Calculated properties

At the MGGAC level, Al2SSe2 (I41md) (-1.2% uniaxial strain along [110]) shows a directionally averaged hole effective mass (harmonic mean) of 0.631 m_e.
At the PBEsol level, tetragonal FePt$_{2}$Ga (P4/mmm) shows a formation energy from the elements of -0.4 eV/atom.
According to r2SCAN+D3(BJ)-ATM, cubic ordered Mo$_{0.375}$W$_{0.625}$ (Im$\bar{3}$m) has a formation energy from the elements of 0.0 eV/atom.
According to r2SCAN, orthorhombic Mn$_{3}$B$_{4}$ (Immm) has a total magnetic moment per atom of 0.9 μB per atom.
At the PBEsol level, NaLi2AcP2 (P-3m1) shows a B$_{0}$ of 53 GPa.
At the r2SCAN level, Y2CoNi4Si3 (P-4m2) (-1% uniaxial strain along [100]) shows a total magnetic moment per atom of 0.2 μB per atom.
At the r2SCAN level, CuTlSe2 (P-4m2) (on the lattice of CuTlS2) shows a mean nearest-neighbour distance of 2.374 angstrom and a ⟨d$_{NN}$⟩ (Se site, 4-fold coordination) of 2.446 angstrom.
According to PBEsol, rhombohedral CdPb$_{3}$S$_{3}$Se (R3m) (in the unit cell of MgPb$_{3}$S$_{3}$Se) has a theoretical E$_{g}$^dir of 0.506 eV.
According to PBEsol, W5Ir (Cmmm) has a N(E) within ~0.2 eV of E$_{F}$ of 1.001 states/eV per atom, a shear modulus (VRH average) of 105.5 GPa, a Young's modulus (Voigt–Reuss–Hill average) of 285.6 GPa, a Voigt-Reuss-Hill Poisson ratio ν$_{VRH}$ of 0.354, a longitudinal sound speed in the polycrystalline material of 4.848 km/s and a v$_{t}$ (polycrystal) of 2.304 km/s.
At the r2SCAN level, trigonal Al$_{2}$TeO$_{6}$ (P$\bar{3}$1m) (+3% equibiaxial strain in (11$\bar{2}$0)) shows a conduction-band effective mass of 0.31 m_e.
According to HSE06, cubic gadolinium stannate (Fd$\bar{3}$m) ([110], [001] shear strain component = +1.8%) has a total magnetic moment per atom of 1.3 μB per atom.
According to MS2, rhombohedral InGaCdO$_{4}$ (R3m) has a mean atomic volume of 13 Å3/atom.